Q: What does HSE give for Au on Zn's site in wurtzite ZnO (space group P63mc) (in its lowest form at each charge) (remark: it may have changed its form; not checked against measurements)?
A: The E_form(ε_biax = -2%) − E_form(ε_biax = 0), (001) plane, q = 0 is 201 meV.